According to DD-PBE0 on HSE06 geometries, Sn on Ga's site next to interstitial O in beta-Ga2O3 (C2/m) (charge 0, spin 1/2, on the Ga site with 6 O at a mean 2.00 Å, about C1 symmetry, nucleus: Ga with 6 O at 1.86 to 2.20 Å, 3.37 Å from the atom with the most spin) (remark: this charge is never the stable one; the isotropic part lacks core polarization) has an isotropic ⁶⁹Ga hyperfine coupling a of -27.2 MHz and an axial ⁶⁹Ga hyperfine coupling b (A∥ = a + 2b) of 0.64 MHz.